Simulation summary

hydrogen-passivated germanium (001) surface with 2×1 periodicity, reaction SiH4(g) + H* → SiH3* + H2(g) (exchange with a surface group; the molecule's Si atom gives one of its own H atoms to the leaving group, and takes the surface's) at a surface Sn atom next to Ge, 2.56 nm² slab cell; r2SCAN+rVV10; R(Si-Sn) in the transition-state geometry, new bond 3.74 Å; R(Si-H) in the transition-state geometry, new bond 2.92 Å; TS distance between the two H atoms that become bonded 1.15 Å; TS bond length of the shorter of the two Si–H bonds that are cleaved 1.52 Å; transition-state interatomic distance of the Si–H bond broken in the reaction, larger of two values 1.65 Å; transition-state interatomic distance of the Sn–H bond broken in the reaction 1.73 Å